Calculated properties

According to r²SCAN+rVV10, rhombohedral Rb$_3$Ce$_3$HfS$_8$ [R$\bar{3}$m] has an avg. Bader vol. (Rb) of 28.1 Å3, an avg. Bader vol. (Ce) of 20.7 Å3, an avg. Bader vol. (Hf) of 12.7 Å3 and an avg. Bader vol. (S) of 33.8 Å3.
At the r²SCAN+U+rVV10 level, rhombohedral SrMn$_3$Br$_8$ [R$\bar{3}$m] shows an avg. Bader vol. (Sr) of 18.3 Å3, an avg. Bader vol. (Mn) of 12.7 Å3 and an avg. Bader vol. (Br) of 36.6 Å3.
At the r²SCAN+rVV10 level, triclinic C$_{13}$H$_{12}$N$_4$O$_7$ [P$\bar{1}$] shows an avg. Bader vol. (C) of 9.1 Å3, an avg. Bader vol. (H) of 5.0 Å3, an avg. Bader vol. (O) of 16.2 Å3 and an avg. Bader vol. (N) of 10.5 Å3.
According to r²SCAN+rVV10, trigonal SrHgPaBr$_6$ [P$\bar{3}$1c] has an avg. Bader vol. (Sr) of 20.0 Å3, an avg. Bader vol. (Hg) of 44.0 Å3, an avg. Bader vol. (Pa) of 21.0 Å3 and an avg. Bader vol. (Br) of 43.2 Å3.
According to DFT-r2SCAN, rhombohedral Y$_3$ScZn$_4$ [R$\bar{3}$m] has an avg. Bader vol. (Y) of 17.2 Å3, an avg. Bader vol. (Sc) of 13.5 Å3 and an avg. Bader vol. (Zn) of 27.0 Å3.
According to DFT-r2SCAN, orthorhombic Ba$_2$AuSi [Cmcm] has an avg. Bader vol. (Ba) of 30.9 Å3, an avg. Bader vol. (Au) of 42.5 Å3 and an avg. Bader vol. (Si) of 35.5 Å3.
At the DFT-r2SCAN level, tetragonal BaSr$_2$LaPt [P4/mmm] shows an avg. Bader vol. (Ba) of 54.6 Å3, an avg. Bader vol. (Sr) of 28.4 Å3, an avg. Bader vol. (La) of 55.5 Å3 and an avg. Bader vol. (Pt) of 52.1 Å3.
According to DFT-r2SCAN, tetragonal YZn$_9$Al$_2$ [I4$_1$/amd] has an avg. Bader vol. (Y) of 17.1 Å3, an avg. Bader vol. (Zn) of 16.6 Å3 and an avg. Bader vol. (Al) of 11.2 Å3.